First-principles data

DFT (PBEsol) gives SnTiSb (space group Fddd) a formation enthalpy of -0.4 eV per atom.

rev-vdW-DF2 gives MgHN (space group Ama2) (remark: doubtful: it includes the strain energy of another functional's geometry) a formation enthalpy of -0.7 eV per atom.